Computed values

4H-SiC, P at the Si position neighboring a C vacancy defect, 4H polytype, charge 0, spin 1/2, on the quasi-cubic site of C and the quasi-cubic site of Si, about Cs symmetry, nucleus: Si with 3 C at 1.89 to 1.98 Å, 3.01 Å from the atom with the most spin, mean of 2 alike / DD-PBE0 on HSE06 geometries (remark: the isotropic part lacks core polarization) / isotropic ²⁹Si hyperfine coupling a -46.0 MHz / axial ²⁹Si hyperfine coupling b (A∥ = a + 2b) -7.71 MHz
Si-I, substitutional Pd dopant, charge +1, spin 1/2, about C3v symmetry, nucleus: Si with 4 Si at 2.34 to 2.35 Å, 2.34 Å from the atom with the most spin, mean of 3 alike / PBEsol on HSE06 geometries (remark: the isotropic part lacks core polarization) / isotropic ²⁹Si hyperfine coupling a 1.74 MHz / axial ²⁹Si hyperfine coupling b (A∥ = a + 2b) -1.58 MHz